First-principles data

r²SCAN+rVV10 gives PtSnNbS6 [#146] a cell volume per atom of 21 Å³/atom.
DFT-PBEsol gives AlCuAgHf [#216] a cell volume per atom of 16 Å³/atom.